{"compound": "monoclinic O2Zr", "system": "Ga substitutional on Zr (GaZr), charge 0, spin 1/2, about C1 symmetry, nucleus: O with 1 Ga at 2.03 Å and 2 Zr at 2.03 to 2.05 Å, 2.71 Å from the atom with the most spin", "method": "r2SCAN on HSE06 geometries", "remark": "a lower, rearranged state exists; in a test radical the isotropic part was over 25% off the all-electron value", "isotropic hyperfine parameter a for ¹⁷O [MHz]": -4.18, "¹⁷O anisotropic HFCC A_aniso (A∥ = A_iso + 2A_aniso) [MHz]": -5.80}
{"compound": "monoclinic HfO2", "space_group": "P21/c", "system": "Zr on Hf's site next to interstitial N, charge 0, spin 1/2, about C1 symmetry, nucleus: O with 1 N at 1.38 Å, 2 Hf at 2.16 to 2.22 Å and 1 Zr at 2.32 Å, 1.38 Å from the atom with the most spin", "method": "r2SCAN on HSE06 geometries", "remark": "this charge is never the stable one; in a test radical the isotropic part was over 25% off the all-electron value", "isotropic hyperfine parameter a for ¹⁷O [MHz]": -32.4, "¹⁷O anisotropic HFCC A_aniso (A∥ = A_iso + 2A_aniso) [MHz]": -35.8}
{"compound": "α-Al2O3", "space_group": "R-3c", "system": "Mg on Al's site next to Mg on Al's site, charge 0, spin 1, about Ci symmetry, nucleus: O with 4 Al at 1.87 to 2.04 Å, 2.51 Å from the atom with the most spin, mean of 2 alike", "method": "r2SCAN on HSE06 geometries", "remark": "in a test radical the isotropic part was over 25% off the all-electron value", "isotropic hyperfine parameter a for ¹⁷O [MHz]": -11.0, "¹⁷O anisotropic HFCC A_aniso (A∥ = A_iso + 2A_aniso) [MHz]": -12.6}